Calculated properties

We ran HSE06 on the (110) facet of Hf1 Mg1 Pd1 Pt1 in F-43m, #216 (11.4 Å slab) (remark: doubtful: it includes the strain energy of another functional's geometry) and found that its γ<sub>surf</sub> is 1.46 J m-2.

When the (010) surface of Ba2BiNbO6 in C2/m (9.0 Å film) is calculated with HSE06, the γ<sub>surf</sub> is 0.75 J m-2.

When the (100) facet of Mo1 Rh1 Zr6 in I4/mmm, #139 (7.0 Å slab) is calculated with PBEsol, the γ<sub>surf</sub> is 1.76 J m-2.

When the (100) facet of Ni5 O8 in C2/m, #12 (13.5 Å slab) is calculated with r2SCAN (remark: not the ground state), the γ<sub>surf</sub> is 0.73 J m-2.